Computed values

With r²SCAN-D4//ωB97X-D3(BJ), we obtain for gas-phase ligand exchange between SiCl(CH$_3$)$_3$ and Al(CH$_3$)$_3$ to form Si(CH$_3$)$_4$ and Al(CH$_3$)$_2$Cl (remark: not checked against measurements) an enthalpy change of the reaction at 298 K of -61.1 kJ/mol.

With r²SCAN+rVV10//PBE0-D3(BJ), we obtain for the gas-phase reaction Al(N(CH3)2)2(iPr-amd) → Al(N(CH3)2)2 + iPr-amd (iPr-amd: N,N'-diisopropylacetamidinate) (remark: not checked against measurements) a reaction enthalpy Δ$_r$H at T = 298 K of 473.0 kJ/mol.

Calculations on the gas-phase reaction Al(CH3CH(CH2)CH3)2(dmap) → AlH(CH3CH(CH2)CH3)(dmap) + CH3C(CH2)CH3 (dmap: 1-dimethylamino-2-propoxide) with r²SCAN-D4//PBE0-D3(BJ) (remark: the same calculation in ωB97M-V missed its lab check) yield a reaction enthalpy Δ$_r$H at T = 298 K of 102.7 kJ/mol.

Calculations on the protolysis reaction TiF4(g) + (CH3)2NNH2(g) → Ti(CH3N(CH3)NH)F3(g) + HF(g) with r²SCAN-D4//ωB97X-D3(BJ) (remark: the same calculation in ωB97M-V missed its lab check on transition metals' reaction enthalpies) yield an enthalpy change of the reaction at 298 K of 40.2 kJ/mol.